Q: What does HSE give for a V_O+2H complex in a-InGaZnO (In:Ga:Zn = 3:1:2) (remark: a learned potential made the glass; not checked against measurements)?
A: The standard deviation over sites of the lowest single-hop barrier (charge 0, H moves among the metals) is 0.22 eV.

Task: estimate the DD-PBE0 result for an O vacancy in amorphous In-Ga-Sn-Zn oxide (In:Ga:Sn:Zn = 2:1:1:2) (remark: a learned potential made the glass; not checked against measurements; only 11 of 24 sites gave a value; in r2SCAN it would probably ionise first at most sites; a larger cell would probably lower r2SCAN's barrier at most sites).
Answer: standard deviation over sites of the lowest single-hop barrier (charge 0, the vacancy moves) 0.85 eV

Task: estimate the HISS result for O interstitial in amorphous In-Ga-Zn-O (In:Ga:Zn = 1:1:4) (remark: a learned potential made the glass; not checked against measurements; it may sooner change its charge at most sites; a lower hop is often missed).
Answer: standard deviation over sites of the lowest single-hop barrier (charge 0, the O-O bond passes to another pair of O) 0.44 eV

Q: What does HSE06 (relaxed in HSE06) give for interstitial H in amorphous SnO2 (remark: a learned potential made the glass; not checked against measurements; only 4 of 18 sites gave a value; in r2SCAN it would probably ionise first at some sites; a larger cell would probably lower r2SCAN's barrier at some sites)?
A: The standard deviation over sites of the lowest single-hop barrier (charge -1, from H on metal to a hydroxyl) is 0.44 eV.

Task: estimate the DD-PBE0 result for F occupying the oxygen site in a-Ga$_{2}$O$_{3}$ (remark: a learned potential made the glass; not checked against measurements; a lower hop is often missed; one hop doesn't show how mobile it is).
Answer: standard deviation over sites of the lowest single-hop barrier (charge +1, F moves to another place) 0.65 eV